Computed values

SnFe$_{3}$ in Pm$\bar{3}$m, cubic by DFT (LDA) → formation energy per atom 0.15 eV atom⁻¹
Ga$_{6}$AlN$_{2}$As$_{5}$ in Cm, monoclinic by B1WC → theoretical electronic band gap 0.85 eV
Ir2B3 in P63/mmc by MACE-MPA-0 (machine-learned potential) (remark: doubtful: it relaxed to a cell whose proportions differ from the given one's by over 8%) → c$_{44}$ 124.8 GPa, VRH Poisson's ratio 0.373, polycrystalline longitudinal sound velocity 5.380 km s⁻¹, v$_{t}$ (polycrystal) 2.419 km s⁻¹, elastic-constant Debye temperature T$_{D}$ 379.2 K
hexagonal Zr4InSiC2 in P-6m2, hexagonal by SevenNet-l3i5 (machine-learned potential) → c$_{44}$ 62.76 GPa, VRH Poisson's ratio 0.300, polycrystalline longitudinal sound velocity 5.851 km s⁻¹, v$_{t}$ (polycrystal) 3.128 km s⁻¹, elastic-constant Debye temperature T$_{D}$ 400.5 K
Mg$_{2}$TiO$_{4}$ in P4$_{3}$22, tetragonal by MACE-MPA-0 (machine-learned potential) → volume per atom 11.1 Å³/atom
Li$_{4}$SnS$_{4}$ in I$\bar{4}$2m, tetragonal by DFT-PBEsol → lowest q = 0 optical phonon frequency ν$_{opt}$ (minus sign if imaginary) 88.08 1/cm, average ε$_{∞}$ 4.301, mean long-wavelength refractive index 2.074, optical birefringence (extraordinary minus ordinary) 0.044
NaHTe in P21/m by DFT-HSE06 (remark: without LO-TO splitting) → maximum zone-center phonon frequency (no LO-TO splitting) 2074 1/cm
Ti$_{3}$C$_{2}$Si MAX phase, applied [11$\bar{2}$0]–[0001] shear of +1.5% by DFT-r2SCAN → mean nearest-neighbour (NN) spacing 2.196 angstrom, shortest center-to-vertex distance in the C coordination polyhedron 2.082 angstrom, longest C–X distance (X = first-shell neighbor) 2.196 angstrom